DFT results

crystal; space group; theory; lattice constant a [Å]; lattice constant c [Å]; density [g/cm³]; mean distance to the nearest neighbour [Å]
rhombohedral Cd3HgS4; R3m; HSE; 4.173; 40.87; 5.383; 2.554
tetragonal Pd5SnP; P4/mmm; r²SCAN; 3.962; 6.980; 10.34; 2.534